compound; space group; system; method; result
Pt6Ni2Al; C2/m; (100) surface plane, t_film = 8.1 Å; hybrid DFT (HSE06); work function 4.6 eV
HoPO4; I41/amd; (110) surface, 7.3 Å film; hybrid DFT (HSE06); net moment 0.4 μB/atom
gahnite (ZnAl2O4); -; substitutional tin on the zinc site, 1 in every 8 substituted; hybrid DFT (HSE06); "lattice constant a 8.150 Å; mean distance from the doped site to its 4 nearest neighbours 2.157 Å; change in volume per atom 2.591 %"
In3NP2; P3m1; neutral nitrogen vacancy (site 2 of 2), 36-atom supercell; vdW-DF; "net spin moment of the cell 0.970 μB; largest spin moment on one atom 0.143 μB"
Ti2Rh3Cu; -; thin (10-10)-oriented layer, t_film ≈ 7 Å, surface ∥ parent {211}_cubic, outermost Cu → Au; BEEF-vdW; work function 4.5 eV
Ca3Cu4Si2; C2/m; neutral calcium vacancy (13-fold site), 27-atom supercell; DFT (LDA); density of states within about 0.4 eV of the Fermi level 0.467 states/eV per atom
MgPt2In; P4/mmm; substitutional iron on the platinum site, 1 in every 16 substituted; DFT (PBEsol); substitution energy 1.8 eV
La5TlSe4; I4/m; -; DFT (r2SCAN); density of states within about 0.4 eV of the Fermi level 0.463 states/eV per atom